DFT results

Task: estimate the DFT-HSE06 result for the point defect Au_Hf in monoclinic hafnium dioxide (P21/c) (net spin moment: 1 μB for charge -2, 0 μB for charge -3) (remark: it has rearranged away from the named sites; the host also self-traps holes; such energies were too low in their lab check).
Answer: vertical emission energy for radiative hole capture at charge state -3 1.45 eV and vertical photoionisation energy for hole release from charge state -2 5.22 eV

Task: estimate the B3LYP-D4/C-PCM result for the third transition state in the aqueous cleavage of the Hf-O bond of Hf(OH)3-OSi(OH)3 (a cluster model of a silicate of Hf) by HF (3 further explicit waters, etchant at 1 mol/L, a path on which the metal first binds the new group; at this point: Hf-O breaks).
Answer: Hf(central)–O(leaving) bond length 3.285 Å and imaginary-mode frequency νi (magnitude) 62 cm^-1

Task: estimate the rev-vdW-DF2 result for AlF* and N(CH3)2* formation from Al(N(CH3)2)F* on the CoAl(110) surface terminated by aluminum and cobalt (remark: this method missed its lab check).
Answer: forward barrier Ea,fwd, referenced to the adsorbed reactant 0.52 eV

Task: estimate the DFT-HSE06 result for the C_Si-N_Si complex in diamond cubic silicon (Fd-3m) (charge 0, spin 1/2, about C3v symmetry, nucleus: C with 3 Si at 1.90 Å, part of the defect and with the most spin) (remark: sensitive to the k-mesh).
Answer: Voronoi spin population of the atom 0.568 electrons, s-orbital spin population in the atom's PAW sphere 0.019 electrons and p contribution to the site's PAW-sphere spin magnetisation 0.280 electrons

Task: estimate the transition-state theory on rev-vdW-DF2//r2SCAN+rVV10 result for tetrakis(dimethylamido)hafnium adsorbed on a full inhibitor layer of 1,2,4-triazole (bound by triazole + OH* → C2H2N3* + H2O; 3.4 per nm²) on amorphous SiO2 surface bearing 4.1 OH groups per nm² (A = 1.45 nm², P = 10 Pa) (remark: not checked against measurements; one patch of a glass that a learned potential made; the slab has a lower form; with estimated vibrations).
Answer: base-10 logarithm of the equilibrium fractional coverage of the intact adsorbate at 250 °C, without reactions -10.1

Task: estimate the r2SCAN ΔSCF on r2SCAN+rVV10 geometries result for a surface Si atom (bonded to 4 Ni and Si, and to C of the adsorbate; 0.2 Å above the adsorbate-free surface's top heavy atom; one of 3 alike) beside intact adsorbed aniline on bare NiSi(010), in the setting Pnma, whose b is the shortest axis (coverage 0.89 per nm²) (remark: its lab check passed, but had no case like this; the thin slab distorts; the surface is metastable, as it has a lower form).
Answer: Si 2p3/2 core-level binding energy relative to EF (calibrated against one experimental peak) 99.39 eV, Si 2p3/2 core-level shift with respect to the substrate line -0.18 eV, Si 2p3/2 core-level shift excluding final-state screening, relative to the same line of the substrate -0.18 eV and final-state term of ΔEB(Si 2p3/2) relative to the substrate peak 0.00 eV

Q: What does harmonic transition-state theory on rev-vdW-DF2 give for the reaction WO((CH3)3CN)* → WO* + (CH3)3CN* on W(110) (remark: this method missed its lab check on barriers; an earlier saddle may be higher)?
A: The decadic logarithm of the forward rate coefficient in s⁻¹ at 200 °C is 3.0, the decadic logarithm of the forward rate coefficient in s⁻¹ at 300 °C is 4.6, the decadic logarithm of the forward rate coefficient in s⁻¹ at 400 °C is 5.8 and the log10 of the reverse rate constant in s⁻¹ at 300 °C, per site at unit coverages is 4.8.

Task: estimate the DFT-HSE06 result for the point defect P_Si in 3C-silicon carbide (F-43m) (most favourable atomic arrangement for each defect charge) (remark: not checked against measurements).
Answer: relaxation volume at charge +1, Fermi level at the top of the valence band -2.7 Å³, relaxation volume (charge state +1, electron reservoir at the CBM) -3.1 Å³, biaxial strain coefficient of the formation energy ((001) plane, tensile strain positive) in charge state +1, Fermi energy at the valence-band maximum 51 meV/% and formation energy strain slope, uniaxial tension ∥ [110], q = +1, EF − E_VBM = 0 27 meV/%

Task: estimate the ωB97M-V//ωB97X-D3(BJ) result for gaseous IrH(CO)3 (name: tricarbonylhydridoiridium).
Answer: C 2p character of the added electron's orbital in the geometry-optimised anion 64 %, O 2p character of the added electron's orbital in the geometry-optimised anion 24 %, excess-electron MO fraction outside the free atoms' occupied AO shells (optimized anion) 11 % and RMS orbital radius of the additional electron in the relaxed negative ion 2.4 Å

Q: What does LAK on r2SCAN geometries give for an O atom (bonded to 3 In; 2.70 Å from the defect) at interstitial H (charge -1; as H on metal; nearest metals In at 1.8 Å, In at 2.0 Å, In at 2.2 Å, In at 3.0 Å and In at 3.4 Å) in In2O3 with an amorphous structure (remark: such values missed their lab check; a learned potential made the glass; usually not the lowest form at this charge; includes a lasting rearrangement of the glass)?
A: The ¹⁷O C_Q is 4.04 MHz.

Task: estimate the scalar-relativistic Hartree-Fock result for the Sn + Ba system (two neutral atoms in free space) (lowest state found, impact parameter b = 0, vs. Ecm) (remark: not checked against measurements).
Answer: distance of closest approach at 1000 eV 0.747 Å and distance of closest approach at 3000 eV 0.535 Å

Task: estimate the r2SCAN on HSE06 geometries result for a vacancy of Ge in rutile GeO2 (P42/mnm) (charge -3, spin 1/2, about C1 symmetry).
Answer: total germanium spin population -0.03 electrons and total oxygen spin population 1.02 electrons

Q: What does HSE06 on r2SCAN geometries give for an O atom (bonded to 1 In and 2 Ga; to 1 In, 2 Ga and 1 Zn without the defect; 2.92 Å from the defect) at interstitial H (charge -1; as H on metal; nearest metals Zn at 1.6 Å, Ga at 2.4 Å, Ga at 2.6 Å, Zn at 3.3 Å and Zn at 3.4 Å) in amorphous InGaZnO4 quenched at 270 K/ps (remark: such values missed their lab check; a learned potential made the glass; usually not the lowest form at this charge; includes a lasting rearrangement of the glass)?
A: The ¹⁷O C_Q is 5.93 MHz.

Q: What does scalar-relativistic r2SCAN give for an isolated pair of neutral Ar and Lu atoms (lowest electronic state found, positive if the Lu end is positive)?
A: The dipole moment at a separation of 2.2 Å is -3.38 D, the dipole moment at a separation of 2.4 Å is -3.50 D, the dipole moment at a separation of 2.6 Å is -2.41 D, the dipole moment at a separation of 2.8 Å is -1.94 D, the dipole moment at a separation of 3 Å is -1.51 D and the dipole moment at a separation of 3.25 Å is -1.04 D.

Task: estimate the PBE0-D3(BJ)/SMD//B3LYP-D4 result for the aqueous cleavage of the Si-N bond of Si(NH2)2(OH)-NH2 (a cluster model of silicon nitride) by OH⁻ (3 further explicit waters, etchant at 1 mol/L, associative path) (remark: this method missed its lab check).
Answer: Gibbs energy ΔG of the post-reactive complex relative to the reactants at infinite separation (25 °C) -44.5 kJ mol⁻¹

Task: estimate the rev-vdW-DF2 result for an ordered monolayer of the phosphonic acid C10H6F17O3P (R-PO(OH)2 → RPO3H* + H*, R = 1H,1H,2H,2H-perfluorodecyl, H* on a surface anion) on bare α-Al2O3(0001) slab (3.41 molecules/nm², 2 per cell) (remark: this kind of calculation missed its lab check; protons moved, so the layer isn't quite the equation's product; includes a rearrangement of the surface).
Answer: z_max(molecules) − z_max(uncoated surface), excluding H atoms 15.0 Å